Computed values

Within SCAN+rVV10, Y$_{2}$CoPdC (yttrium cobalt palladium carbide) (P4/mmm) is found to have a formation energy of -0.62 eV per atom.

Within r2SCAN+SOC, CaCrMnP$_{2}$ (calcium chromium manganese phosphide) (I$\bar{4}$m2) is found to have a net magnetic moment of 0.73 μB per atom.

LiC2S2 (C2/m) was studied in HSE06, where its calculated band gap equals 1.73 eV.

Within PBEsol+DMFT, Lu2RuAgC (P4/mmm) is found to have a calculated band gap of 0.00 eV.

Within HSE06, GaAl$_{3}$In$_{2}$As$_{4}$P$_{2}$ (Cm) is found to have a volume of 23.8 Å³ per atom.

Mo$_{2}$InC (molybdenum indium carbide) (R3m) was studied in PBEsol, where its volume equals 14.3 Å³ per atom.

Within r2SCAN+D3(BJ), ordered TaSnS$_{3.5}$Se$_{0.5}$ (P3m1) (uniaxial strain ∥ [11$\bar{2}$0]: -1.5%) is found to have a density of states within about 0.4 eV of the Fermi level of 0.293 states/eV per atom, an energy relative to the unstrained cell of 2.032 meV/atom and a uniaxial stress, positive in tension of -2.115 GPa.

Sc$_{2}$N (scandium nitride) (P$\bar{3}$m1) was studied in LAK, where its formation energy equals -1.31 eV per atom.

Within HISS, Ruddlesden-Popper Sr2TiO4 (I4/mmm) (+1.5% shear strain between [100] and [001]) is found to have a calculated smallest direct gap of 4.425 eV.

Within PBEsol, CSi5 (Imm2) is found to have a bulk modulus of 116 GPa.

the Pt-Ag compound Pt$_{7}$Ag (Fm$\bar{3}$m) was studied in EAM (force field) (remark: without LO-TO splitting), where its highest zone-center phonon frequency equals 197 cm⁻¹.

T′-phase CuLa$_{2}$O$_{4}$ (biaxially strained by -0.75% in the (100) plane) was studied in r²SCAN, where its density of states within about 0.2 eV of the Fermi level equals 0.109 states/eV per atom, its energy relative to the unstrained cell equals 1.011 meV/atom and its mean in-plane stress, positive in tension equals -1.554 GPa.

the Mg-Ti-Au compound MgTiAu$_{4}$ (Cmmm) was studied in HSE06 (remark: without LO-TO splitting), where its highest zone-center phonon frequency equals 263 cm⁻¹.

Within LDA, AuCNS (R3m) is found to have a calculated smallest direct gap of 1.450 eV.

the Hf-V-W compound HfV$_{5}$W$_{2}$ (I4/mmm) was studied in PET-MAD-S 1.6 (machine-learned potential), where its elastic constant C44 equals 39.60 GPa, its Poisson's ratio (Hill average) equals 0.378, its longitudinal speed of sound in a polycrystal equals 4.598 km/s, its transverse speed of sound in a polycrystal equals 2.034 km/s and its elastic Debye temperature equals 276.8 K.

InSnF$_{5}$ (indium tin fluoride) (Immm) was studied in r2SCAN+SOC, where its formation energy equals -2.43 eV per atom.

Within PBEsol, the Mg-Zr-Au-Zn compound MgZrAuZn (F$\bar{4}$3m) (at the lattice parameters of MgZrAuAg) is found to have a lowest optical phonon at the zone centre (negative if imaginary) of 93.74 cm⁻¹.

Within PBEsol, Ni2AuGa (P4/mmm) is found to have a resistivity at 300 K of 29.4 μΩ cm.

Within r²SCAN, Ca4PCl5 (C2/m) (+2% uniaxial strain along [100]) is found to have a longest distance from Ca to its first shell of neighbours of 2.927 Å and a mean transverse strain of -0.352 %.

LaSbO4 (Cmmm) was studied in LDA, where its volume equals 14.4 Å³ per atom.

Within rVV10, InBi$_{3}$Se$_{3}$Te$_{3}$ (R3m) is found to have a formation energy of -0.30 eV per atom.

Within r²SCAN, WP (tungsten phosphide) (P$\bar{6}$m2) is found to have a density of states within about 0.2 eV of the Fermi level of 0.367 states/eV per atom, a mean Fermi velocity of 7.005 10⁵ m/s, a Drude plasma energy (mean over directions) of 6.002 eV, a Drude plasma energy (in the basal plane) of 5.598 eV, a Drude plasma energy (along c) of 6.737 eV and a resistivity times mean free path, ρλ (mean over directions) of 10.56 10⁻¹⁶ Ω m².

Within PBEsol, Rh (P6$_{3}$/mmc) is found to have a transverse speed of sound in a polycrystal of 3.489 km/s and an elastic Debye temperature of 485.8 K. Experiment gives Rh (Fm-3m) a transverse speed of sound of 3465 m/s (polycrystal, 293 K). Experiment gives Rh (fcc, Fm-3m) a Debye temperature of 480 K.

the W-Ni compound WNi (Cmcm) was studied in PBEsol, where its lowest optical phonon at the zone centre (negative if imaginary) equals 82.85 cm⁻¹, its electron-phonon coupling constant λ equals 0.380 and its electrons' mean free path at 300 K equals 5.923 nm.

Within r²SCAN, Sc$_{5}$GaN$_{6}$ (scandium gallium nitride) (Pmmm) (at the lattice parameters of Sc$_{5}$InN$_{6}$) is found to have a calculated band gap of 0.75 eV.

Within r²SCAN, ordered Hf$_{0.25}$Zr$_{0.25}$Ti$_{0.5}$TaGe (Amm2) is found to have a density of 10.74 g/cm³, a mean distance to the nearest neighbour of 2.712 Å, a lattice constant a of 5.417 Å, a lattice constant b of 5.417 Å, a lattice constant c of 14.55 Å and a mean distance from Hf to its 5 nearest neighbours of 2.750 Å.

Within PET-OMat-S (machine-learned potential), ordered Nb$_{0.5}$Ta$_{0.5}$WSi (Fmm2) is found to have a lowest optical phonon at the zone centre (negative if imaginary) of 104.4 cm⁻¹.

Within N12, Al$_{4}$BAs$_{3}$P$_{2}$ (R3m) is found to have a mean electron effective mass of 0.13 electron masses.

Within MACE-MPA-0 (machine-learned potential), Ti$_{4}$ZnInP$_{2}$ (titanium zinc indium phosphide) (P$\bar{6}$m2) is found to have an elastic constant C44 of 77.33 GPa, a Poisson's ratio (Hill average) of 0.303, a longitudinal speed of sound in a polycrystal of 5.628 km/s, a transverse speed of sound in a polycrystal of 2.994 km/s and an elastic Debye temperature of 384.9 K.

the Ta-W compound TaW$_{3}$ (P4/nmm) was studied in PBEsol, where its resistivity at 300 K equals 3.8 μΩ cm.

full-Heusler GaRu$_{2}$Nb (at the lattice parameters of NbRu$_{2}$Al) was studied in PBEsol, where its mean distance to the nearest neighbour equals 2.652 Å and its mean distance from the Ga site to its 8 nearest neighbours equals 2.652 Å.

Within HSE06, CaMg$_{2}$BN$_{3}$ (P6$_{3}$/mmc) (-1.5% biaxial (0001) strain at constant perpendicular cell length) is found to have a lowest optical phonon at the zone centre (negative if imaginary) of 47.35 cm⁻¹.